Simulation summary

Formula & Functional & Surface energy [J/m2] \\
\hline
Heusler Co$_2$ZrAl (111) & DFT-r2SCAN & 2.51 \\